DFT results

- Sn(GeH3)Cl3⁻(g) → SnCl3⁻(g) + GeH3(g): ωB97M-V//ωB97X-D3(BJ) (remark: not checked against measurements) reaction energy for dissociation at 0 K 0.40 eV